{"formula": "Cu₃VSe₃Te", "sg": "R3m", "xc": "DFT (PBEsol)", "elastic constant C13 [GPa]": 28.19, "elastic constant C33 [GPa]": 69.81, "elastic constant C44 [GPa]": 26.92, "Poisson's ratio (Voigt–Reuss–Hill average)": 0.258, "isotropic aggregate V_P [km/s]": 3.522, "transverse acoustic velocity v_T in polycrystalline form [km/s]": 2.011}
{"formula": "Rb₂TeBr₄I₂", "sg": "I4/m", "xc": "DFT (PBEsol)", "elastic constant C13 [GPa]": 8.83, "elastic constant C33 [GPa]": 19.13, "elastic constant C44 [GPa]": 4.80, "Poisson's ratio (Voigt–Reuss–Hill average)": 0.315, "isotropic aggregate V_P [km/s]": 1.966, "transverse acoustic velocity v_T in polycrystalline form [km/s]": 1.021}
{"formula": "Zr-In-Al compound ZrIn₂Al", "sg": "I-4m2", "xc": "DFT (PBEsol)", "elastic constant C13 [GPa]": 47.39, "elastic constant C33 [GPa]": 170.4, "elastic constant C44 [GPa]": 62.93, "Poisson's ratio (Voigt–Reuss–Hill average)": 0.228, "isotropic aggregate V_P [km/s]": 5.011, "transverse acoustic velocity v_T in polycrystalline form [km/s]": 2.973}
{"formula": "Be₂Zn₃S₂Te₃", "sg": "R3m", "xc": "DFT (PBEsol)", "elastic constant C13 [GPa]": 35.15, "elastic constant C33 [GPa]": 127.5, "elastic constant C44 [GPa]": 28.23, "Poisson's ratio (Voigt–Reuss–Hill average)": 0.288, "isotropic aggregate V_P [km/s]": 4.540, "transverse acoustic velocity v_T in polycrystalline form [km/s]": 2.478}
{"formula": "CsLiZnO2", "sg": "P3m1", "xc": "DFT (PBEsol)", "elastic constant C13 [GPa]": 33.69, "elastic constant C33 [GPa]": 155.0, "elastic constant C44 [GPa]": 30.46, "Poisson's ratio (Voigt–Reuss–Hill average)": 0.264, "isotropic aggregate V_P [km/s]": 4.756, "transverse acoustic velocity v_T in polycrystalline form [km/s]": 2.693}
{"formula": "AgZn₂BO₄", "sg": "I-42m", "xc": "DFT (PBEsol)", "elastic constant C13 [GPa]": 138.9, "elastic constant C33 [GPa]": 164.2, "elastic constant C44 [GPa]": 53.55, "Poisson's ratio (Voigt–Reuss–Hill average)": 0.373, "isotropic aggregate V_P [km/s]": 5.937, "transverse acoustic velocity v_T in polycrystalline form [km/s]": 2.669}
{"formula": "PtTiTe₃S", "sg": "P3m1", "xc": "rVV10", "elastic constant C13 [GPa]": 25.75, "elastic constant C33 [GPa]": 37.89, "elastic constant C44 [GPa]": 14.29, "maximum atom-resolved spin moment [Bohr magnetons]": 0.228, "Poisson's ratio (Voigt–Reuss–Hill average)": 0.299}
{"formula": "Al₂AsSb", "sg": "R3m", "xc": "DFT (PBEsol)", "elastic constant C13 [GPa]": 33.06, "elastic constant C33 [GPa]": 119.9, "elastic constant C44 [GPa]": 28.99, "Poisson's ratio (Voigt–Reuss–Hill average)": 0.271, "H_V (empirical estimate) [GPa]": 4.962, "isotropic aggregate V_P [km/s]": 5.116}
{"formula": "sodium gallium tin sulfide (NaGaSnS₄)", "sg": "I-4", "xc": "DFT (PBEsol)", "elastic constant C13 [GPa]": 17.09, "elastic constant C33 [GPa]": 22.12, "elastic constant C44 [GPa]": 13.68, "Poisson's ratio (Voigt–Reuss–Hill average)": 0.298, "isotropic aggregate V_P [km/s]": 3.304, "transverse acoustic velocity v_T in polycrystalline form [km/s]": 1.772}
{"formula": "cesium thallium oxide (CsTlO₂)", "sg": "R3m", "xc": "DFT (PBEsol)", "elastic constant C13 [GPa]": 36.59, "elastic constant C33 [GPa]": 148.6, "elastic constant C44 [GPa]": 13.65, "Poisson's ratio (Voigt–Reuss–Hill average)": 0.366, "isotropic aggregate V_P [km/s]": 3.551, "transverse acoustic velocity v_T in polycrystalline form [km/s]": 1.630}
{"formula": "MgAs2", "sg": "I4122", "xc": "DFT (PBEsol)", "elastic constant C13 [GPa]": 31.61, "elastic constant C33 [GPa]": 85.65, "elastic constant C44 [GPa]": 22.37, "Poisson's ratio (Voigt–Reuss–Hill average)": 0.325}
{"formula": "Ni-Au-Pb compound Ni₂AuPb", "sg": "P4/mmm", "xc": "DFT (PBEsol)", "elastic constant C13 [GPa]": 138.9, "elastic constant C33 [GPa]": 178.2, "elastic constant C44 [GPa]": 67.76, "Poisson's ratio (Voigt–Reuss–Hill average)": 0.378, "isotropic aggregate V_P [km/s]": 3.783, "transverse acoustic velocity v_T in polycrystalline form [km/s]": 1.677}
{"formula": "Sr2GeI6", "sg": "R-3m", "xc": "optB88-vdW", "elastic constant C13 [GPa]": 13.02, "elastic constant C33 [GPa]": 26.23, "elastic constant C44 [GPa]": 9.20, "Poisson's ratio (Voigt–Reuss–Hill average)": 0.306}
{"formula": "Cu2NiIn", "sg": "P4/mmm", "xc": "HSE06 hybrid DFT", "elastic constant C13 [GPa]": 95.72, "elastic constant C33 [GPa]": 165.5, "elastic constant C44 [GPa]": 56.95, "Poisson's ratio (Voigt–Reuss–Hill average)": 0.337, "isotropic aggregate V_P [km/s]": 4.527, "transverse acoustic velocity v_T in polycrystalline form [km/s]": 2.245}
{"formula": "BeMg₃TeS₃", "sg": "R3m", "xc": "HSE12", "elastic constant C13 [GPa]": 40.60, "elastic constant C33 [GPa]": 105.1, "elastic constant C44 [GPa]": 21.06, "Poisson's ratio (Voigt–Reuss–Hill average)": 0.320, "isotropic aggregate V_P [km/s]": 5.739, "transverse acoustic velocity v_T in polycrystalline form [km/s]": 2.955}
{"formula": "Hf-Zr-Ag compound HfZr₂Ag", "sg": "P4/mmm", "xc": "DFT (PBEsol)", "elastic constant C13 [GPa]": 96.53, "elastic constant C33 [GPa]": 149.4, "elastic constant C44 [GPa]": 73.86, "free-carrier plasma energy averaged over all directions [eV]": 3.486, "ab-plane unscreened plasma frequency [eV]": 3.742, "(ρλ)_avg over directions [10⁻¹⁶ Ω m²]": 16.33}
{"formula": "magnesium mercury zinc telluride (MgHgZn₃Te₅)", "sg": "R3m", "xc": "DFT (PBEsol)", "elastic constant C13 [GPa]": 28.51, "elastic constant C33 [GPa]": 81.39, "elastic constant C44 [GPa]": 15.24, "Poisson's ratio (Voigt–Reuss–Hill average)": 0.322, "isotropic aggregate V_P [km/s]": 3.436, "transverse acoustic velocity v_T in polycrystalline form [km/s]": 1.760}
{"formula": "Pd-Ni-Ga-Al compound PdNiGaAl", "sg": "P4mm", "xc": "HSE06 hybrid DFT", "elastic constant C13 [GPa]": 148.5, "elastic constant C33 [GPa]": 197.4, "elastic constant C44 [GPa]": 84.38, "Poisson's ratio (Voigt–Reuss–Hill average)": 0.349, "isotropic aggregate V_P [km/s]": 5.379, "transverse acoustic velocity v_T in polycrystalline form [km/s]": 2.591}
{"formula": "HfTiGe2", "sg": "R-3m", "xc": "DFT (PBEsol)", "elastic constant C13 [GPa]": 112.0, "elastic constant C33 [GPa]": 133.5, "elastic constant C44 [GPa]": 86.55, "free-carrier plasma energy averaged over all directions [eV]": 2.419, "ab-plane unscreened plasma frequency [eV]": 2.247, "c-axis Drude plasma frequency [eV]": 2.731}
{"formula": "LaMn2O6", "sg": "P-31m", "xc": "r2SCAN meta-GGA", "elastic constant C13 [GPa]": 101.3, "elastic constant C33 [GPa]": 200.0, "elastic constant C44 [GPa]": 44.55, "maximum atom-resolved spin moment [Bohr magnetons]": 2.251, "Poisson's ratio (Voigt–Reuss–Hill average)": 0.356, "isotropic aggregate V_P [km/s]": 6.491}
{"formula": "Ca-La-Zn compound CaLa₂Zn", "sg": "P4/mmm", "xc": "HSE06 hybrid DFT", "elastic constant C13 [GPa]": 16.98, "elastic constant C33 [GPa]": 35.49, "elastic constant C44 [GPa]": 24.32, "Poisson's ratio (Voigt–Reuss–Hill average)": 0.214, "isotropic aggregate V_P [km/s]": 3.429, "transverse acoustic velocity v_T in polycrystalline form [km/s]": 2.069}
{"formula": "francium scandium telluride (FrScTe₂)", "sg": "P6₃/mmc", "xc": "DFT (PBEsol)", "elastic constant C13 [GPa]": 20.93, "elastic constant C33 [GPa]": 66.76, "elastic constant C44 [GPa]": 21.03, "Poisson's ratio (Voigt–Reuss–Hill average)": 0.260, "isotropic aggregate V_P [km/s]": 3.022, "transverse acoustic velocity v_T in polycrystalline form [km/s]": 1.720}
{"formula": "MoMnAl", "sg": "I4mm", "xc": "DFT (PBEsol)", "elastic constant C13 [GPa]": 159.2, "elastic constant C33 [GPa]": 288.6, "elastic constant C44 [GPa]": 130.1, "Poisson's ratio (Voigt–Reuss–Hill average)": 0.262, "isotropic aggregate V_P [km/s]": 7.024, "transverse acoustic velocity v_T in polycrystalline form [km/s]": 3.989}
{"formula": "Sc-Ag-Ga compound ScAgGa₂", "sg": "P4/mmm", "xc": "DFT (PBEsol)", "elastic constant C13 [GPa]": 72.74, "elastic constant C33 [GPa]": 140.2, "elastic constant C44 [GPa]": 57.48, "Poisson's ratio (Voigt–Reuss–Hill average)": 0.288, "isotropic aggregate V_P [km/s]": 4.680, "transverse acoustic velocity v_T in polycrystalline form [km/s]": 2.555}